Simulation summary

A 2D sheet of S2 Sn1 was studied in rSCAN, where its conduction band minimum below the vacuum level equals 5.21 eV.

A 2D sheet of ordered WS1.5Se0.5 was studied in DFT (r2SCAN) (remark: doubtful), where its conduction band minimum below the vacuum level equals 3.66 eV.

A 2D sheet of As3 Ge2 P3 Si4 was studied in DFT-LDA (remark: doubtful), where its conduction band minimum below the vacuum level equals 3.84 eV.

A 2D sheet of Bi1 Sc3 Se3 Te3 was studied in DFT (r2SCAN) (remark: doubtful), where its conduction band minimum below the vacuum level equals 4.89 eV.

Within DFT (PBE), a 2D sheet of In6 S1 Se5 (ε_biax = +2% in plane) (remark: doubtful) is found to have a conduction band minimum below the vacuum level of 4.76 eV.

Within hybrid DFT (HSE06), a 2D sheet of ordered Ti0.5Zr0.5Se2 (with the lattice vectors of HfZrSe4) (remark: doubtful: the step to a band edge, which was taken from another method's bands, may not hold here) is found to have a conduction band minimum below the vacuum level of 5.11 eV.

A sheet of MoSeTe (+0.75% uniaxial strain in its plane, at right angles to a shortest lattice vector) was studied in DFT (PBE) (remark: doubtful), where its conduction band minimum below the vacuum level equals 4.26 eV.

A 2D sheet of Br1 P1 Zn2 (uniaxially strained by +0.75% along a shortest lattice vector) was studied in r²SCAN+D3(BJ) (remark: doubtful), where its conduction band minimum below the vacuum level equals 3.68 eV.